{"formula": "(310) Cd1 Hg2 S2 Se1 surface", "sg": "Cmc21", "xc": "r2SCAN+rVV10", "remark": "perhaps lowered by a distortion", "surface energy [J/m²]": 0.36}
{"formula": "(100) La3 Mg4 O21 Sb5 surface", "sg": "C2", "xc": "DFT (r2SCAN)", "surface energy [J/m²]": 1.21}
{"formula": "(001) B2 Ba1 C2 surface", "sg": "I4/mcm", "xc": "DFT (r2SCAN)", "remark": "may be polar", "surface energy [J/m²]": 1.52}
{"formula": "(010) Cu3 Lu5 O12 surface", "sg": "Pc", "xc": "r2SCAN+U", "surface energy [J/m²]": 1.82}
{"formula": "SiF4 (silicon tetrafluoride)", "sg": "I-43m", "case": "(100) surface", "xc": "r2SCAN+D4", "surface energy [J/m²]": 0.11}
{"formula": "(0001) Hf1 Se3 Sn1 surface", "sg": "R-3", "xc": "r2SCAN+rVV10", "surface energy [J/m²]": 0.23}
{"formula": "InTi2Se4", "sg": "Fd-3m", "case": "(210) surface", "xc": "DFT (r2SCAN)", "remark": "perhaps lowered by a distortion", "surface energy [J/m²]": 0.42}
{"formula": "(100) O4 Si1 V2 surface", "sg": "Fd-3m", "xc": "DFT (r2SCAN)", "remark": "may be polar", "surface energy [J/m²]": 1.62}
{"formula": "(001) Ir3 Pt3 Zr2 surface", "sg": "P4mm", "xc": "DFT (r2SCAN)", "surface energy [J/m²]": 2.28}
{"formula": "W4Tc", "sg": "I4/m", "case": "(310) surface", "xc": "DFT (r2SCAN)", "surface energy [J/m²]": 3.32}
{"formula": "(0001) As5 La2 Li9 surface", "sg": "P63mc", "xc": "DFT (r2SCAN)", "remark": "may be polar", "surface energy [J/m²]": 0.50}
{"formula": "(100) Cl2 Li5 P1 S4 surface", "sg": "Amm2", "xc": "DFT (r2SCAN)", "surface energy [J/m²]": 0.28}
{"formula": "Bi2Sb2TeSe5", "sg": "P21/m", "case": "(201) surface", "xc": "r2SCAN+rVV10", "surface energy [J/m²]": 0.30}
{"formula": "Ba2LaF7", "sg": "Immm", "case": "(101) surface", "xc": "DFT (r2SCAN)", "surface energy [J/m²]": 0.48}
{"formula": "(100) Ag2 As1 S4 Tl1 surface", "sg": "I-42m", "xc": "DFT (r2SCAN)", "surface energy [J/m²]": 0.19}
{"formula": "VO (vanadium monoxide)", "sg": "Cmcm", "case": "(110) surface", "xc": "DFT (r2SCAN)", "surface energy [J/m²]": 1.72}
{"formula": "(0001) C3 Re2 Sc1 W1 surface", "sg": "P3m1", "xc": "DFT (r2SCAN)", "surface energy [J/m²]": 3.26}
{"formula": "CoPd5Si2", "sg": "Pmc21", "case": "(001) surface", "xc": "DFT (r2SCAN)", "surface energy [J/m²]": 1.66}
{"formula": "(010) Bi1 Nb1 Ta6 surface", "sg": "Pmm2", "xc": "DFT (r2SCAN)", "surface energy [J/m²]": 2.25}
{"formula": "(01-12) Ge2 S6 V3 surface", "sg": "R-3", "xc": "DFT (r2SCAN)", "remark": "perhaps lowered by a distortion", "surface energy [J/m²]": 0.73}
{"formula": "(110) Cd1 N2 Si1 surface", "sg": "Pna21", "xc": "DFT (r2SCAN)", "surface energy [J/m²]": 1.75}
{"formula": "(11-1) Cs5 Ge2 S6 Te1 surface", "sg": "P21/c", "xc": "DFT (r2SCAN)", "surface energy [J/m²]": 0.16}
{"formula": "(111) Ba4 Be3 Si20 surface", "sg": "Pm-3n", "case": "differently terminated", "xc": "DFT (r2SCAN)", "surface energy [J/m²]": 0.97}
{"formula": "(100) As32 Ca1 Fe15 surface", "sg": "C2/m", "xc": "DFT (r2SCAN)", "surface energy [J/m²]": 0.94}